Calculated properties

formula	symmetry	system	functional	remark	mean outward shift of the defect site's first shell of neighbours [Å]	largest shift of a host atom [Å]
tetragonal AlFeO₄	I4₁md, no. 109	neutral vacant Al site (VAl), simulation box of 36 atoms	DFT (r2SCAN)	not the ground state	0.073	0.125
monoclinic Zr₃Hf₄N₇	C2/m, no. 12	neutral vacant Zr site (VZr) (site 1 of 2), simulation box of 42 atoms	DFT (r2SCAN)	-	0.056	0.090
monoclinic Ti₂PbSrO₆	C2/m, no. 12	neutral Ti-on-Sr antisite defect (TiSr), simulation box of 40 atoms	DFT (r2SCAN)	-	-0.298	0.442
TaNbCu3Al3	P4mm	neutral Al-on-Nb antisite, 32-atom cell	DFT (r2SCAN)	-	-0.023	0.092
orthorhombic CuAu₃Ba₂	Fmmm, no. 69	neutral vacant Ba site (VBa) (next to 10 Au and 2 Cu), simulation box of 36 atoms	DFT (r2SCAN)	-	0.013	0.090
tetragonal Hg₁₉Rb₅	I4/m, no. 87	neutral vacant Rb site (VRb) (17-fold site), simulation box of 24 atoms	DFT (r2SCAN)	-	-0.139	1.220
InGa3Al4Se8	P3m1	neutral Ga vacancy (site 3 of 3), 48-atom cell	r2SCAN+D3(BJ)	-	-0.697	2.295
Ti3CrC4	R-3m	neutral Ti vacancy (site 2 of 2), 32-atom cell	DFT (r2SCAN)	-	0.066	0.068
tetragonal In₂ZnLaMg	I4̄m2, no. 119	neutral vacant Mg site (VMg), simulation box of 25 atoms	DFT (r2SCAN)	-	-0.583	0.585
orthorhombic Ni₃Co₂IrSi₆	Pmm2, no. 25	neutral vacant Ir site (VIr), simulation box of 48 atoms	DFT (r2SCAN)	-	-0.070	0.136
rhombohedral Ga₈NAs₇	R3, no. 146	neutral vacant Ga site (VGa) (site 3 of 4), simulation box of 32 atoms	DFT (r2SCAN)	-	-0.227	0.802
monoclinic GaIn₂BP₄	Pm, no. 6	neutral vacant In site (VIn) (site 2 of 2), simulation box of 32 atoms	DFT (r2SCAN)	-	-0.522	1.716